Simulation summary

crystal  case  theory  remark  isotropic ⁶⁹Ga hyperfine coupling [MHz]  principal ⁶⁹Ga hyperfine value (smallest in size) [MHz]  principal ⁶⁹Ga hyperfine value (middle in size) [MHz]  principal ⁶⁹Ga hyperfine value (largest in size) [MHz]
amorphous Ga2O3  Ga atom (neighbours O at 1.83, 1.88, 1.93, 1.95 and 2.14 Å; nearest metal Ga at 2.91 Å; 3.73 Å from the defect) at interstitial H (charge 0; as a hydroxyl; nearest metals Ga at 2.2 Å, Ga at 2.6 Å, Ga at 2.7 Å, Ga at 2.7 Å and Ga at 2.7 Å)  HSE06 on r²SCAN geometries  not checked against measurements; a learned potential made the glass; this method's Ga and In couplings were 30 to 70% too small in two measured radicals; the isotropic part lacks core polarization; this form is never the stable one in HSE06  -20.4  -20.0  -20.3  -20.8
amorphous oxide of In and Ga in the atomic ratio 1:1  Ga atom (neighbours O at 1.87, 1.88, 1.88, 1.93 and 2.11 Å; nearest metal Ga at 3.12 Å; 5.09 Å from the defect) at an O vacancy holding one H (charge 0; as H on metal; the missing O was bonded to 3 In and 1 Ga; nearest metals In at 1.6 Å, Ga at 2.2 Å, In at 2.3 Å, In at 3.3 Å and Ga at 3.6 Å)  LAK on r²SCAN geometries  not checked against measurements; a learned potential made the glass; the isotropic part lacks core polarization; this form is never the stable one in HSE06  25.0  23.0  23.3  28.8
low-density a-InGaZnO4 model with ρ = 5.24 g·cm⁻³  Ga atom (neighbours O at 1.81, 1.87 and 1.89 Å; nearest metal Zn at 3.01 Å; 1.7 Å from the defect) with the most spin in its sphere at an O vacancy (charge +1; the missing O was bonded to 2 Ga and 1 Zn; nearest metals Ga at 1.7 Å, Ga at 1.8 Å, Zn at 3.3 Å, Ga at 3.9 Å and In at 3.9 Å)  HSE06 on r²SCAN geometries  not checked against measurements; a learned potential made the glass; this method's Ga and In couplings were 30 to 70% too small in two measured radicals; the isotropic part lacks core polarization; this form is never the stable one in HSE06  1871  1803  1804  2006
amorphous oxide of Ga and Zn in the atomic ratio 1:1  Ga atom (neighbours O at 1.80, 1.84 and 1.86 Å; nearest metal Zn at 2.84 Å; 2.02 Å from the defect) with the most spin in its sphere at an O vacancy (charge +1; the missing O was bonded to 2 Ga and 2 Zn; nearest metals Zn at 1.9 Å, Ga at 2.0 Å, Ga at 2.5 Å, Zn at 2.6 Å and Zn at 3.1 Å)  r2SCAN  not checked against measurements; a learned potential made the glass; this method's Ga and In couplings were 30 to 70% too small in two measured radicals; the isotropic part lacks core polarization; this form is never the stable one in HSE06  804  750  757  904
amorphous oxide of Ga and Zn in the atomic ratio 5:1  Ga atom (neighbours O at 1.82, 1.90, 1.91 and 1.92 Å; nearest metal Ga at 3.04 Å; 1.59 Å from the defect) at an O vacancy (charge +1; the missing O was bonded to 3 Ga; nearest metals Ga at 1.6 Å, Ga at 2.0 Å, Ga at 2.1 Å, Zn at 3.1 Å and Ga at 3.1 Å)  r2SCAN  not checked against measurements; a learned potential made the glass; this method's Ga and In couplings were 30 to 70% too small in two measured radicals; the isotropic part lacks core polarization; this form is never the stable one in HSE06  129  118  120  149
amorphous oxide of Ga and Zn in the atomic ratio 2:1  Ga atom (neighbours O at 1.82, 1.84 and 1.93 Å; H at 1.60 Å; nearest metal Ga at 2.71 Å; 1.6 Å from the defect) at an O vacancy holding one H (charge 0; as H on metal; the missing O was bonded to 3 Ga; nearest metals Ga at 1.6 Å, Ga at 2.1 Å, Ga at 2.1 Å, Zn at 3.4 Å and Ga at 3.5 Å)  LAK on r²SCAN geometries  not checked against measurements; a learned potential made the glass; the isotropic part lacks core polarization; this form is never the stable one in HSE06  749  720  722  804
a-In–Ga–Zn–O with cation ratio In:Ga:Zn = 1:2:1  Ga atom (neighbours O at 1.80, 1.85 and 1.86 Å; nearest metal Zn at 2.81 Å; 1.59 Å from the defect) with the most spin in its sphere at an O vacancy holding one H (charge 0; as H on metal; the missing O was bonded to 2 Ga and 1 Zn; nearest metals Ga at 1.6 Å, Zn at 2.1 Å, Ga at 2.3 Å, Ga at 3.1 Å and Zn at 3.1 Å)  LAK on r²SCAN geometries  not checked against measurements; a learned potential made the glass; the isotropic part lacks core polarization; this form is never the stable one in HSE06  1490  1413  1416  1642
a-In–Ga–Zn–O with cation ratio In:Ga:Zn = 4:1:1  Ga atom (neighbours O at 1.79, 1.82 and 1.87 Å; nearest metal Zn at 2.74 Å; 1.77 Å from the defect) with the most spin in its sphere at an O vacancy (charge +1; the missing O was bonded to 1 In, 1 Ga and 2 Zn; nearest metals Ga at 1.8 Å, In at 2.3 Å, Zn at 2.3 Å, Zn at 2.5 Å and Zn at 3.4 Å)  HSE06 on r²SCAN geometries  not checked against measurements; a learned potential made the glass; it may ionize in a larger cell; this method's Ga and In couplings were 30 to 70% too small in two measured radicals; the isotropic part lacks core polarization; this form is never the stable one in HSE06  1553  1488  1489  1683
a-In–Ga–Zn–O with cation ratio In:Ga:Zn = 1:3:6  Ga atom (neighbours O at 1.85, 1.88 and 1.90 Å; nearest metal In at 3.06 Å; 2.57 Å from the defect) with the most spin in its sphere at an O vacancy holding one H (charge 0; as H on metal; the missing O was bonded to 2 In, 1 Ga and 1 Zn; nearest metals In at 1.9 Å, Zn at 2.0 Å, Ga at 2.6 Å, In at 2.6 Å and Zn at 3.0 Å)  LAK on r²SCAN geometries  not checked against measurements; a learned potential made the glass; the isotropic part lacks core polarization; this form is never the stable one in HSE06  2738  2658  2661  2895
amorphous oxide of In and Ga in the atomic ratio 1:5  Ga atom (neighbours O at 1.83, 1.87, 1.87 and 1.88 Å; nearest metal Ga at 3.01 Å; 4.72 Å from the defect) at an O vacancy (charge +1; the missing O was bonded to 1 In and 2 Ga; nearest metals In at 2.0 Å, Ga at 2.0 Å, Ga at 3.1 Å, Ga at 3.1 Å and Ga at 3.5 Å)  HSE06 on r²SCAN geometries  not checked against measurements; a learned potential made the glass; this method's Ga and In couplings were 30 to 70% too small in two measured radicals; the isotropic part lacks core polarization; this form is never the stable one in HSE06  134  129  130  142
amorphous In-Ga-Zn oxide (In:Ga:Zn = 1:3:2)  Ga atom (neighbours O at 1.83, 1.86 and 1.86 Å; nearest metal Ga at 3.11 Å; 1.57 Å from the defect) with the most spin in its sphere at an O vacancy (charge +1; the missing O was bonded to 2 Ga and 1 Zn; nearest metals Ga at 1.6 Å, Zn at 1.9 Å, Ga at 2.5 Å, Ga at 3.0 Å and In at 3.5 Å)  LAK on r²SCAN geometries  not checked against measurements; a learned potential made the glass; it may ionize in a larger cell; the isotropic part lacks core polarization; this form is never the stable one in HSE06  2771  2697  2698  2917
a-In–Ga–Zn–O with cation ratio In:Ga:Zn = 5:1:6  Ga atom (neighbours O at 1.85, 1.86 and 1.91 Å; H at 1.58 Å; nearest metal In at 2.99 Å; 1.58 Å from the defect) at an O vacancy holding two H (charge +1; as one H on metal and a hydroxyl; the missing O was bonded to 2 In and 1 Ga; nearest metals Ga at 1.9 Å, In at 2.4 Å, In at 2.5 Å, Zn at 3.2 Å and Zn at 3.7 Å)  LAK on r²SCAN geometries  not checked against measurements; a learned potential made the glass; the isotropic part lacks core polarization; this form is never the stable one in HSE06  239  229  229  260
a-In–Ga–Zn–O with cation ratio In:Ga:Zn = 2:1:1  Ga atom (neighbours O at 1.80, 1.90 and 1.98 Å; nearest metal In at 2.99 Å; 1.69 Å from the defect) with the most spin in its sphere at an O vacancy holding one H (charge 0; as H on metal; the missing O was bonded to 3 In and 1 Zn; nearest metals Ga at 1.7 Å, In at 1.8 Å, In at 2.3 Å, Zn at 2.9 Å and In at 3.6 Å)  r2SCAN  not checked against measurements; a learned potential made the glass; this method's Ga and In couplings were 30 to 70% too small in two measured radicals; the isotropic part lacks core polarization; this form is never the stable one in HSE06  2330  2262  2265  2462
a-In–Ga–Zn–O with cation ratio In:Ga:Zn = 1:1:2  Ga atom (neighbours O at 1.78, 1.82, 1.87 and 2.03 Å; nearest metal Zn at 2.90 Å; 4.48 Å from the defect) at interstitial H (charge 0; as H on metal; nearest metals Zn at 1.6 Å, Zn at 2.1 Å, Zn at 2.8 Å, Zn at 3.2 Å and In at 3.3 Å)  r2SCAN  a learned potential made the glass; the structure isn't a minimum in HSE06; this method's Ga and In couplings were 30 to 70% too small in two measured radicals; the isotropic part lacks core polarization; this form is never the stable one in HSE06  40.6  35.1  36.3  50.4